Within r2SCAN+rVV10, In2BiTe (No. 63) is found to have a bare conduction-electron plasma energy Ep of 3.75 eV, a lowest bare plasma energy over all polarisations of 2.62 eV, a lowest plasmon energy ħω_pl of 13.26 eV, an absorptance averaged over the solar spectrum in the opaque limit of 44 %, a visible light transmittance of a 10 nm film of 18 % and a hyperbolic bandwidth of 0.00 eV.

TbNiSn (No. 62) was studied in DFT (r2SCAN), where its bare conduction-electron plasma energy Ep equals 3.42 eV, its lowest bare plasma energy over all polarisations equals 3.01 eV, its lowest plasmon energy ħω_pl equals 14.63 eV, its absorptance averaged over the solar spectrum in the opaque limit equals 50 %, its visible light transmittance of a 10 nm film equals 33 % and its hyperbolic bandwidth equals 0.00 eV.